DFT results

tetragonal (P42/nmc) Hf0.5Zr0.5O2 with Y on 6.25% of the cation sites and compensating vacancies on 1.56% of the O sites, clamped to the polar phase's (001) plane at +2% biaxial strain, in its own lowest orientation, one quasi-random Hf15Zr15Y2O63 cell
functional: r2SCAN+rVV10
remark: the tetragonal cell is distorted, and is tetragonal only on average
average Bader charge per Y atom: 2.25 e
average Bader charge per Hf atom: 2.71 e
average Bader charge per Zr atom: 2.68 e
average Bader charge per O atom: -1.36 e

wurtzite GaN (P63mc), B on Ga's site, charge +1, spin 1/2, about C3v symmetry, nucleus: N with 3 Ga at 1.93 Å, with the most spin
functional: r2SCAN on HSE06 geometries
¹⁴N NQCC: 4.10 MHz
atomic spin population (Voronoi partitioning): 0.768 electrons

gas-phase reaction In(NEt2)3 + NH3 → In(NH2)(NEt2)2 + HNEt2
functional: r2SCAN-D4//PBE0-D3(BJ)
remark: not checked against measurements; the saddle lies below the separated products; the reactants first form a complex; the barrier from the reactants' complex may be much higher
one-step enthalpic barrier at 298 K, measured from the isolated reactants: -36.3 kJ/mol

H_O in orthorhombic Hf0.5Zr0.5O2 between TiN(111) electrodes with 5.6 extra O per nm², 8.0 Å from the electrode's outer plane at interface 1, in the orthorhombic Hf0.5Zr0.5O2, at a site bonded to 2 Hf + 1 Zr, 6.3×10¹³ per cm²
functional: DFT-HSE06
remark: one site in one model; the defect moves or rebonds away from this site; includes another atom's leaving its site; includes a false magnetism of the electrode
charge state adopted at the electrode's Fermi energy: -1 e
defect-to-electrode electron transfer (Bader charge analysis): -0.46
nearest-neighbor distance of the H atom, to Zr: 2.03 Å
hydrogen Bader charge: -0.53 e

aqueous-phase scission of the silicon–oxygen bond in Si(OSiH3)(OH)F-OSiH3 (a molecular model for SiO2) by H3PO4, 3 further explicit waters, etchant at 1 mol/L, associative path
functional: PBE0-D3(BJ)/SMD//B3LYP-D4
remark: this method missed its lab check; in ωB97M-V/SMD it lies below a neighboring minimum, so is no barrier from that side
G(TS1) − G(separated reactants) for Si–O formation at 25 °C: 33.6 kJ/mol

the fourth transition state in the aqueous cleavage of the Si-O bond of SiF3-OSiH3 (a cluster model of SiO2) by OH⁻, 3 further explicit waters, etchant at 1 mol/L, associative path; at this point: Si-O breaks
functional: B3LYP-D4/C-PCM
silicon–oxygen separation along the bond to the leaving group: 2.313 Å
abs(ν_imag): 76 cm⁻¹

(2×1) Si(100) with one hydrogen atom chemisorbed on each atom of the surface dimers, etch step (*Si)2(*SiH)SiF + HF(g) + H2O(g) → (*Si)2SiF2 + *SiH2 + H2O(g) (HF breaking the Si-Si dimer bond, with H2O as the proton's relay; doped with As; As in place of a subsurface Si, two bonds from the site), 1.18 nm² cell
functional: HSE06-D3(BJ)//r2SCAN+rVV10
remark: r2SCAN+rVV10 missed its lab check on barriers; a higher saddle may lie on the way; a state is metallic, and so sensitive to the k-mesh; for very heavy doping, and the dopant's effect is uncertain by about 0.1 eV; its electronic state is in doubt; the saddle covers only part of the step
ΔE‡ relative to the adsorbed reactants: 1.12 eV
saddle-point energy relative to the separated-reactant asymptote: 0.38 eV
activation energy of the reverse reaction starting from the adsorbed products: 1.82 eV

product complex of the vapor-phase ligand redistribution TaBr5 + Al(CH3)2Cl → TaBr4Cl + Al(CH3)2Br, singlet
functional: PW6B95-D3(BJ)//ωB97X-D3(BJ)
remark: not checked against measurements
H − H(separated reactants) at 298 K: -97.7 kJ/mol

CN adsorbed on the Si-terminated NiSi2(111) surface
functional: r2SCAN+rVV10//rev-vdW-DF2
remark: the same calculation in rev-vdW-DF2 missed its lab check
reaction energy to form it from the gases CH4, NH3 and H2: 2.86 eV

the reaction MoO(HCl)(NH2)Cl* → MoO(NH2)Cl* + HCl* on Mo/N-terminated β-Mo2N(001)
functional: rev-vdW-DF2
Mo-Cl separation at the saddle point for the dissociating bond: 3.69 Å
absolute value of the transition-state imaginary frequency, frozen slab: 46 cm⁻¹
Bader charge on the adsorbate in the transition state (net): -0.88 e
change in forward activation energy on including zero-point energy: -0.01 eV

O-substituted monolayer MoS2 (5.7 S replaced per nm², 2 O per replaced S), reaction S(surface) + 2 H2O(g) → 2 O(surface) + H2S(g) + H2(g), 1.40 nm² cell
functional: r2SCAN+rVV10
remark: not checked against measurements; a rebuilt layer, which a real surface needn't reach
mean energy change of the reaction on going from zero to this coverage: 2.48 eV
mean energy change of the reaction on going from 2.9 nm⁻² to this coverage: 1.94 eV

gas-phase reaction MoO2(acac)2 + H2 → MoO2H(acac) + Hacac, acac: acetylacetonato
functional: transition-state theory on PBE0-D3(BJ)
remark: not checked against measurements
log10 of the pseudo-first-order rate coefficient (s⁻¹) at 200 °C under 100 Pa of the co-reactant: -10.6
log10 of the pseudo-first-order rate coefficient (s⁻¹) at 300 °C under 100 Pa of the co-reactant: -8.0
log10 of the pseudo-first-order rate coefficient (s⁻¹) at 400 °C under 100 Pa of the co-reactant: -6.1

a-In–Ga–Zn–O with cation ratio In:Ga:Zn = 5:1:6, O atom (bonded to 1 Ga and 2 Zn; 3.41 Å from the defect) at an O vacancy holding one H (charge -1; as H on metal; the missing O was bonded to 4 In; nearest metals In at 1.7 Å, In at 2.2 Å, In at 2.3 Å, In at 2.6 Å and In at 3.7 Å)
functional: DFT-r2SCAN
remark: not checked against measurements; a learned potential made the glass; it may ionize in a larger cell; metals trap two of the electrons, and in HSE06 such forms are almost never as stable as charge +1; without the cell's charged background, about 0.2 eV higher per unit of positive charge; with the core hole its sign may differ
initial-state ΔBE(O 1s) vs. the O mean in the defect-free film: -0.12 eV
initial-state ΔBE(O 1s) vs. the same atom without the defect: -0.03 eV

EtSH adsorbed on hydroxylated monoclinic HfO2(-111), with 2.3 terminal OH, 2.3 bridging OH and 2.3 H2O per nm², coverage 0.76 per nm², intact
functional: r2SCAN+rVV10
remark: not checked against measurements
electronic adsorption energy ΔE_ads, exothermic negative: -0.97 eV

the gas-phase dissociative ionization e⁻ + MeCpH → MeCp⁺ + H + 2 e⁻, parent molecule: 1-methylcyclopentadiene
functional: r2SCAN-D4//ωB97X-D3(BJ)
remark: a ground state's spin is unsure
thermodynamic energy threshold E_thr at 0 K: 11.04 eV

the Ir adatom on Si-terminated MnP-type IrSi(011), ideal cut, lowest-energy termination
functional: DFT-PBEsol
remark: the same calculation in r2SCAN missed its lab check on pure metals' adatoms; the perfect crystal would probably distort at 0 K; a lower path may exist; the crystal distorts easily, so it may depend on the cell; may not be converged with the cell's size
Q_∥ (E_f + E_m) for diffusion parallel to [100], stoichiometric crystal at 300 °C: 2.99 eV